La3NiPd2 (P2_1/m, #11)
functional: r²SCAN
N_5d(E_F) of La in states/(eV·La atom): 0.95
N_4f(E_F) of La in states/(eV·La atom): 0.087
N_3d(E_F) of Ni in states/(eV·Ni atom): 0.25
N_4d(E_F) of Pd in states/(eV·Pd atom): 0.11

Hf2Pt3Zn2 (C2/m, #12)
functional: r²SCAN
N_5d(E_F) of Hf in states/(eV·Hf atom): 0.47
N_5d(E_F) of Pt in states/(eV·Pt atom): 0.17
N_3d(E_F) of Zn in states/(eV·Zn atom): 0.004

Pt6AgZn (P4/mmm, #123)
functional: r²SCAN
N_5d(E_F) of Pt in states/(eV·Pt atom): 0.89
N_4d(E_F) of Ag in states/(eV·Ag atom): 0.11
N_3d(E_F) of Zn in states/(eV·Zn atom): 0.007

Ba2AgAu4Zn3 (P-4m2, #115)
functional: r²SCAN
N_5d(E_F) of Ba in states/(eV·Ba atom): 0.60
N_4d(E_F) of Ag in states/(eV·Ag atom): 0.033
N_5d(E_F) of Au in states/(eV·Au atom): 0.056
N_3d(E_F) of Zn in states/(eV·Zn atom): 0.005

SrCo12B6 (R-3m, #166)
functional: r²SCAN
N_4d(E_F) of Sr in states/(eV·Sr atom): 0.16
N_3d(E_F) of Co in states/(eV·Co atom): 0.60
N_2p(E_F) of B in states/(eV·B atom): 0.14

LuCo2Ge2 (I4/mmm, #139)
functional: r²SCAN
N_5d(E_F) of Lu in states/(eV·Lu atom): 0.35
N_4f(E_F) of Lu in states/(eV·Lu atom): 0.002
N_3d(E_F) of Co in states/(eV·Co atom): 0.48
N_4s(E_F) of Ge in states/(eV·Ge atom): 0.017
N_4p(E_F) of Ge in states/(eV·Ge atom): 0.14

Y2Nb4Ga3C3 (C2/c, #15)
functional: r²SCAN
N_4d(E_F) of Y in states/(eV·Y atom): 0.60
N_4d(E_F) of Nb in states/(eV·Nb atom): 0.73
N_4s(E_F) of Ga in states/(eV·Ga atom): 0.037
N_4p(E_F) of Ga in states/(eV·Ga atom): 0.18
N_2p(E_F) of C in states/(eV·C atom): 0.083

anticotunnite Mg2Ge
functional: r²SCAN
N_4s(E_F) of Ge in states/(eV·Ge atom): 0.002
N_4p(E_F) of Ge in states/(eV·Ge atom): 0.24

La4AsSeS2 (P2/m, #10)
functional: r2SCAN+rVV10
N_5d(E_F) of La in states/(eV·La atom): 0.65
N_4f(E_F) of La in states/(eV·La atom): 0.15
N_4s(E_F) of As in states/(eV·As atom): 0.001
N_4p(E_F) of As in states/(eV·As atom): 0.092
N_4p(E_F) of Se in states/(eV·Se atom): 0.064
N_3p(E_F) of S in states/(eV·S atom): 0.048

Nb2Pd (Fmmm, #69)
functional: r²SCAN
N_4d(E_F) of Nb in states/(eV·Nb atom): 0.73
N_4d(E_F) of Pd in states/(eV·Pd atom): 0.23

CaPdAl (P-62m, #189)
functional: r²SCAN
N_3d(E_F) of Ca in states/(eV·Ca atom): 0.35
N_4d(E_F) of Pd in states/(eV·Pd atom): 0.20
N_3p(E_F) of Al in states/(eV·Al atom): 0.63

CaAu2Al4 (Pnma)
functional: r²SCAN
N_3d(E_F) of Ca in states/(eV·Ca atom): 0.30
N_5d(E_F) of Au in states/(eV·Au atom): 0.055
N_3p(E_F) of Al in states/(eV·Al atom): 0.28

La6Ni2Ru (P21/c)
functional: r²SCAN
N_5d(E_F) of La in states/(eV·La atom): 1.00
N_4f(E_F) of La in states/(eV·La atom): 0.092
N_3d(E_F) of Ni in states/(eV·Ni atom): 0.24
N_4d(E_F) of Ru in states/(eV·Ru atom): 0.27

Ti4Ru3Ga (P4/mmm, #123)
functional: r²SCAN
N_3d(E_F) of Ti in states/(eV·Ti atom): 0.73
N_4d(E_F) of Ru in states/(eV·Ru atom): 0.18
N_4s(E_F) of Ga in states/(eV·Ga atom): 0.010
N_4p(E_F) of Ga in states/(eV·Ga atom): 0.041

Tl3Pb2CeTe6 (C2/m, #12)
functional: r2SCAN+rVV10
N_5s(E_F) of Te in states/(eV·Te atom): 0.011
N_5p(E_F) of Te in states/(eV·Te atom): 0.61

V2CrPt9 (P4/mmm, #123)
functional: r²SCAN
N_3d(E_F) of V in states/(eV·V atom): 1.30
N_3d(E_F) of Cr in states/(eV·Cr atom): 0.86
N_5d(E_F) of Pt in states/(eV·Pt atom): 0.76

La2RhIr (P2_1/m, #11)
functional: r²SCAN
N_5d(E_F) of La in states/(eV·La atom): 0.26
N_4f(E_F) of La in states/(eV·La atom): 0.028
N_4d(E_F) of Rh in states/(eV·Rh atom): 0.14
N_5d(E_F) of Ir in states/(eV·Ir atom): 0.21

Fe5Co3 (P2/m, #10)
functional: r²SCAN
N_3d(E_F) of Fe in states/(eV·Fe atom): 0.31
N_3d(E_F) of Co in states/(eV·Co atom): 0.22

Mg2RuIn (Imm2)
functional: r²SCAN
N_4d(E_F) of Ru in states/(eV·Ru atom): 0.51
N_5s(E_F) of In in states/(eV·In atom): 0.034
N_5p(E_F) of In in states/(eV·In atom): 0.18

VMnSb (F-43m, #216)
functional: r²SCAN
N_3d(E_F) of V in states/(eV·V atom): 0.63
N_3d(E_F) of Mn in states/(eV·Mn atom): 0.39
N_5s(E_F) of Sb in states/(eV·Sb atom): 0.007
N_5p(E_F) of Sb in states/(eV·Sb atom): 0.12

Gd2Be2GeSi (P-6m2, #187)
functional: r²SCAN
N_5d(E_F) of Gd in states/(eV·Gd atom): 0.72
N_4f(E_F) of Gd in states/(eV·Gd atom): 0.016
N_4s(E_F) of Ge in states/(eV·Ge atom): 0.004
N_4p(E_F) of Ge in states/(eV·Ge atom): 0.074
N_3p(E_F) of Si in states/(eV·Si atom): 0.079

AgAl (P2_1/m, #11)
functional: r²SCAN
N_4d(E_F) of Ag in states/(eV·Ag atom): 0.041
N_3p(E_F) of Al in states/(eV·Al atom): 0.24

Y2Pd9Cu (P4/mmm, #123)
functional: r²SCAN
N_4d(E_F) of Y in states/(eV·Y atom): 0.53
N_4d(E_F) of Pd in states/(eV·Pd atom): 0.81
N_3d(E_F) of Cu in states/(eV·Cu atom): 0.45

La6IrPt2Br3 (C2/m, #12)
functional: r2SCAN+rVV10
N_5d(E_F) of La in states/(eV·La atom): 0.96
N_4f(E_F) of La in states/(eV·La atom): 0.12
N_5d(E_F) of Ir in states/(eV·Ir atom): 0.050
N_5d(E_F) of Pt in states/(eV·Pt atom): 0.044
N_4p(E_F) of Br in states/(eV·Br atom): 0.044

TiMnPtGa (F-43m, #216)
functional: r²SCAN
N_3d(E_F) of Ti in states/(eV·Ti atom): 1.04
N_3d(E_F) of Mn in states/(eV·Mn atom): 0.92
N_5d(E_F) of Pt in states/(eV·Pt atom): 0.34
N_4s(E_F) of Ga in states/(eV·Ga atom): 0.034
N_4p(E_F) of Ga in states/(eV·Ga atom): 0.18

Y2Hf4Al3C3 (C2/c)
functional: r²SCAN
N_4d(E_F) of Y in states/(eV·Y atom): 0.45
N_5d(E_F) of Hf in states/(eV·Hf atom): 0.49
N_3p(E_F) of Al in states/(eV·Al atom): 0.17
N_2p(E_F) of C in states/(eV·C atom): 0.076

CaCoPN (P4/nmm, #129)
functional: r²SCAN
N_3d(E_F) of Ca in states/(eV·Ca atom): 0.098
N_3d(E_F) of Co in states/(eV·Co atom): 0.44
N_3p(E_F) of P in states/(eV·P atom): 0.16
N_2p(E_F) of N in states/(eV·N atom): 0.15

AuGa (I4/mcm, #140)
functional: r²SCAN
N_5d(E_F) of Au in states/(eV·Au atom): 0.043
N_4s(E_F) of Ga in states/(eV·Ga atom): 0.033
N_4p(E_F) of Ga in states/(eV·Ga atom): 0.26

Y2Rh2Ir3B4 (Fmmm)
functional: r²SCAN
N_4d(E_F) of Y in states/(eV·Y atom): 0.57
N_4d(E_F) of Rh in states/(eV·Rh atom): 0.20
N_5d(E_F) of Ir in states/(eV·Ir atom): 0.20
N_2p(E_F) of B in states/(eV·B atom): 0.13

Tl3AgU2S6 (C2/m, #12)
functional: r2SCAN+rVV10
N_6s(E_F) of Tl in states/(eV·Tl atom): 0.001
N_6p(E_F) of Tl in states/(eV·Tl atom): 0.010
N_4d(E_F) of Ag in states/(eV·Ag atom): 0.003
N_6d(E_F) of U in states/(eV·U atom): 0.063
N_5f(E_F) of U in states/(eV·U atom): 0.71
N_3p(E_F) of S in states/(eV·S atom): 0.029

La2CoGa (Cmcm, #63)
functional: r²SCAN
N_5d(E_F) of La in states/(eV·La atom): 0.52
N_4f(E_F) of La in states/(eV·La atom): 0.083
N_3d(E_F) of Co in states/(eV·Co atom): 0.37
N_4s(E_F) of Ga in states/(eV·Ga atom): 0.033
N_4p(E_F) of Ga in states/(eV·Ga atom): 0.74

Mg3Pt2Zn (Cmmm)
functional: r²SCAN
N_5d(E_F) of Pt in states/(eV·Pt atom): 0.19
N_3d(E_F) of Zn in states/(eV·Zn atom): 0.006